Calculated properties

Crystal	Space group	Functional	Result
CaPt2In7	I4/mmm	DFT (r2SCAN)	mean Bader basin volume (Ca) 14.1 Å³; mean Bader basin volume (Pt) 25.8 Å³; mean Bader basin volume (In) 23.7 Å³
Sc<sub>4</sub>W<sub>2</sub>Ga<sub>3</sub>C<sub>3</sub>	C2/c, monoclinic	DFT (r2SCAN)	nearest neighbours (W–C) 2.07 Å; nearest neighbours (Sc–C) 2.27 Å; nearest neighbours (Ga–Ga) 2.63 Å